At the PBEsol + Boltzmann transport level, Ru-terminated CsCl-type RuAl(210) with a flat, clean surface (primitive surface cell) (remark: the same calculation in r2SCAN missed its lab check on pure metals) shows a diffuse scattering fraction 1 - p (0 for specular scattering) of 0.726, a current-direction-averaged slope of film resistivity versus inverse thickness per surface, thick-film limit of 7.34 μΩ cm nm, a dρ/d(1/t) per surface in the thick-film limit, J ∥ [001] of 1.79 μΩ cm nm, a dρ/d(1/t) per surface in the thick-film limit, J ∥ [1-20] of 12.89 μΩ cm nm, a degree of diffuse electron scattering 1 - p without relaxation (0 when purely specular) of 0.706 and a Δρ·d per surface, thick-film limit, p = 0 of 10.11 μΩ cm nm.
According to PBEsol + Boltzmann transport, CsCl-type RhAl(110) with one adsorbed S atom per cell (100 Å² surface cell) (remark: the same calculation in r2SCAN missed its lab check on pure metals; a wider cell would probably scatter more) has a diffuse scattering fraction 1 - p (0 for specular scattering) of 0.311, a current-direction-averaged slope of film resistivity versus inverse thickness per surface, thick-film limit of 8.61 μΩ cm nm, a dρ/d(1/t) per surface in the thick-film limit, J ∥ [001] of 9.67 μΩ cm nm, a dρ/d(1/t) per surface in the thick-film limit, J ∥ [1-10] of 7.52 μΩ cm nm, an effective diffuse-scattering area per defect of 21.0 Å² and an added resistivity × thickness versus the clean surface, scaled to one defect per nm² of 5.81 μΩ cm nm.
According to LAK + Boltzmann transport, fcc Ir(100) surface with one N adatom per surface cell (118 Å² surface supercell) (remark: the same calculation in r2SCAN missed its lab check) has a diffuse scattering fraction 1 - p (0 for specular scattering) of 0.437, a thickness-normalized surface resistivity contribution, Δρ·t per surface, thick film of 3.28 μΩ cm nm, an effective diffuse-scattering area per defect of 20.2 Å² and an added resistivity × thickness versus the clean surface, scaled to one defect per nm² of 1.52 μΩ cm nm.
According to LAK + Boltzmann transport, PdSi(010), MnP structure type, smooth bare surface (137 Å² surface supercell) (remark: the same calculation in r2SCAN missed its lab check on pure metals) has a diffuse scattering fraction 1 - p (0 for specular scattering) of 0.487, a current-direction-averaged slope of film resistivity versus inverse thickness per surface, thick-film limit of 11.03 μΩ cm nm, a dρ/d(1/t) per surface in the thick-film limit, J ∥ [100] of 8.53 μΩ cm nm, a dρ/d(1/t) per surface in the thick-film limit, J ∥ [001] of 13.54 μΩ cm nm, a degree of diffuse electron scattering 1 - p without relaxation (0 when purely specular) of 0.468 and a Δρ·d per surface, thick-film limit, p = 0 of 22.65 μΩ cm nm.
At the PBEsol + Boltzmann transport level, Co/Si-terminated B20 CoSi(210) with a flat, clean surface (cut with its top layer 0.18 Å above the next (Co/Si) layer, termination variant 1, primitive surface cell) (remark: the same calculation in r2SCAN missed its lab check on pure metals; leaves out conduction by topological surface states; a lower electronic state was found but not used) shows a diffuse scattering fraction 1 - p (0 for specular scattering) of 0.312, a current-direction-averaged slope of film resistivity versus inverse thickness per surface, thick-film limit of 57.71 μΩ cm nm, a dρ/d(1/t) per surface in the thick-film limit, J ∥ [001] of 28.88 μΩ cm nm, a dρ/d(1/t) per surface in the thick-film limit, J ∥ [1-20] of 86.13 μΩ cm nm, a degree of diffuse electron scattering 1 - p without relaxation (0 when purely specular) of 0.293 and a Δρ·d per surface, thick-film limit, p = 0 of 184.86 μΩ cm nm.
At the LAK + Boltzmann transport level, fcc Cu(111) roughened by a compact island of about half a monolayer of its own atoms (89 Å² surface supercell) (remark: the same calculation in r2SCAN missed its lab check) shows a diffuse scattering fraction 1 - p (0 for specular scattering) of 0.562 and a thickness-normalized surface resistivity contribution, Δρ·t per surface, thick film of 6.60 μΩ cm nm.
At the r²SCAN + Boltzmann transport level, OsAl(110), CsCl structure type, smooth bare surface (primitive surface unit cell) (remark: this method missed its lab check on pure metals; the bare face reconstructs in a wider cell) shows a diffuse scattering fraction 1 - p (0 for specular scattering) of 0.496, a current-direction-averaged slope of film resistivity versus inverse thickness per surface, thick-film limit of 5.43 μΩ cm nm, a dρ/d(1/t) per surface in the thick-film limit, J ∥ [001] of 0.57 μΩ cm nm, a dρ/d(1/t) per surface in the thick-film limit, J ∥ [1-10] of 10.25 μΩ cm nm, a degree of diffuse electron scattering 1 - p without relaxation (0 when purely specular) of 0.476 and a Δρ·d per surface, thick-film limit, p = 0 of 10.95 μΩ cm nm.
At the PBEsol + Boltzmann transport level, melt-quenched Si<sub>3</sub>N<sub>4</sub> thin film on MnP-type NiSi(010) (49 atoms/nm² layer, averaged over 2 samples, 114 Å² surface cell) (remark: the same calculation in r2SCAN missed its lab check on pure metals; a learned potential made the layer) shows a diffuse scattering fraction 1 - p (0 for specular scattering) of 0.892, a current-direction-averaged slope of film resistivity versus inverse thickness per surface, thick-film limit of 19.40 μΩ cm nm, a dρ/d(1/t) per surface in the thick-film limit, J ∥ [100] of 14.82 μΩ cm nm and a dρ/d(1/t) per surface in the thick-film limit, J ∥ [001] of 23.97 μΩ cm nm.
At the LAK + Boltzmann transport level, Si-terminated fluorite NiSi2(111) roughened by 0.25 monolayer of its own atoms on random lattice sites (averaged over 2 configurations, as-cleaved spacing of 0.78 Å between the top layer and the next (Ni) layer, 151 Å² surface cell) (remark: the same calculation in r2SCAN missed its lab check on pure metals) shows a diffuse scattering fraction 1 - p (0 for specular scattering) of 0.701 and a thickness-normalized surface resistivity contribution, Δρ·t per surface, thick film of 21.97 μΩ cm nm.
According to r²SCAN + Boltzmann transport, fcc Al(100) with 7.8 O atoms per nm², deposited at random and annealed (mean of 2 samples, 128 Å² surface cell) (remark: this method missed its lab check) has a diffuse scattering fraction 1 - p (0 for specular scattering) of 0.731 and a thickness-normalized surface resistivity contribution, Δρ·t per surface, thick film of 8.26 μΩ cm nm.
According to LAK + Boltzmann transport, Si-terminated fluorite CoSi2(111) roughened by a compact island of about half a monolayer of its own atoms (cleavage plane chosen to leave the surface layer 0.77 Å above the adjacent (Co) layer, 147 Å² in-plane cell) (remark: the same calculation in r2SCAN missed its lab check on pure metals) has a diffuse scattering fraction 1 - p (0 for specular scattering) of 0.753 and a thickness-normalized surface resistivity contribution, Δρ·t per surface, thick film of 14.35 μΩ cm nm.
At the PBEsol + Boltzmann transport level, P-3m1 Pt2Al3(01-12) with one adsorbed C atom per cell (151 Å² surface supercell) (remark: the same calculation in r2SCAN missed its lab check on pure metals) shows a diffuse scattering fraction 1 - p (0 for specular scattering) of 0.854, a current-direction-averaged slope of film resistivity versus inverse thickness per surface, thick-film limit of 24.41 μΩ cm nm, a dρ/d(1/t) per surface in the thick-film limit, J ∥ [2-1-10] of 20.36 μΩ cm nm, a dρ/d(1/t) per surface in the thick-film limit, J ∥ [01-1-1] of 28.42 μΩ cm nm, an effective diffuse-scattering area per defect of 51.1 Å² and an added resistivity × thickness versus the clean surface, scaled to one defect per nm² of 14.59 μΩ cm nm.